crystal & space group & method & remark & compression modulus [GPa] \\
\hline
NbWC & P3m1 & GGA-PBEsol & - & 282 \\
Ge6S5Se & P-3m1 & GGA-PBEsol & - & 71 \\
Si6Sn2CGe3 & Fmm2 & GFN1-xTB (tight binding) & - & 80 \\
CaMgPb intermetallic & Pnma & r²SCAN & - & 41 \\
TiNbCN & P4/mmm & PET-OMAD-S (machine-learned potential) & - & 279 \\
Mg2YAg intermetallic & F-43m & PET-OMAD-S (machine-learned potential) & - & 52 \\
AgInSeS & Pm & GGA-PBEsol & - & 54 \\
NbNiSn intermetallic & P63/mmc & GGA-PBEsol & - & 175 \\
Ca4Mn4Sn3Ge (calcium manganese tin germanide) & I4mm & r²SCAN & not the ground state; doubtful & 49 \\
ZrRu2Ge & Fm-3m & r²SCAN & - & 225 \\
RbSr2TlI6 & R3 & PET-OMAD-S+D3(BJ) (machine-learned potential) & - & 17 \\
GaAl2P2As & Imm2 & GGA-PBEsol & - & 81 \\
LuTaO4 (lutetium tantalum oxide) & C2/m & GGA-PBEsol & - & 164 \\
TaGa2Al3 intermetallic & P-4m2 & SevenNet-0 (machine-learned potential) & - & 89 \\
ZrPt2Zn intermetallic & P4/mmm & SevenNet-0 (machine-learned potential) & - & 196 \\
Co3RhO8 (cobalt rhodium oxide) & R-3m & rVV10 & doubtful & 82 \\
Hf2CuC (hafnium copper carbide) & P63/mmc & GGA-PBEsol & - & 153 \\
Rb2AgBiCl6 & Fm-3m & GGA-PBEsol & - & 30 \\
Nb3VC2N2 & Pmm2 & PET-OMat-S (machine-learned potential) & - & 258 \\
Al2B2AsP3 & Pm & GGA-PBEsol & - & 107 \\
AgTlSnCl6 (silver thallium tin chloride) & P312 & GGA-PBEsol & - & 18 \\
RbNaAg2Te2 (rubidium sodium silver telluride) & P-3m1 & GGA-PBEsol & - & 27 \\
NiCu2Ag intermetallic & P2/m & GGA-PBEsol & - & 165 \\
Pb4S3Se & C2/m & PET-OMat-S (machine-learned potential) & - & 49 \\
WP (tungsten phosphide) & P-6m2 & GGA-PBEsol & - & 259 \\
W5Nb3 intermetallic & P-4m2 & PET-MAD-S 1.6 (machine-learned potential) & - & 205 \\
Ga5P2As2Sb & R3m & PET-OMAD-S (machine-learned potential) & - & 65 \\
Zr2AgZn6 intermetallic & P6/mmm & GGA-PBEsol & - & 108 \\
SrMgAsBr & P4/nmm & GGA-PBEsol & - & 36 \\
Mg2AgInSe4 (magnesium silver indium selenide) & I-42m & HSE06 & - & 48 \\
BaSrYAsO6 & F-43m & MACE-MPA-0 (machine-learned potential) & - & 134 \\
MgYIr2Ga2 & P-3m1 & GGA-PBEsol & - & 119 \\